Computed values

crystal & system & functional & remark & result \\
\hline
4-atom Au nanocluster on a single-layer 1T-PtSe$_{2}$ nanosheet & most stable three-dimensional or standing geometry & r2SCAN+rVV10 & - & minimum Au–Au distance within the cluster 2.55 angstrom; shortest interatomic distance to Se in the surface 2.42 angstrom; Bader charge transfer from the cluster to the support (positive when the cluster loses electrons) -0.13 e; net Hirshfeld spin moment of the cluster 0.0 μ_B; metal–support adhesion energy of the whole cluster, with the free cluster held in its adsorbed shape (positive if bound) 2.90 eV \\
Au_n (n = 4) on bare rutile-phase TiO$_{2}$(110) & most stable isomer lying flat on the surface & r2SCAN+rVV10 & depends on the slab's thickness & minimum Au–Au distance within the cluster 2.56 angstrom; shortest interatomic distance to O in the surface 2.23 angstrom; Bader charge transfer from the cluster to the support (positive when the cluster loses electrons) 0.10 e; net Hirshfeld spin moment of the cluster 0.0 μ_B; metal–support adhesion energy of the whole cluster, with the free cluster held in its adsorbed shape (positive if bound) 3.36 eV \\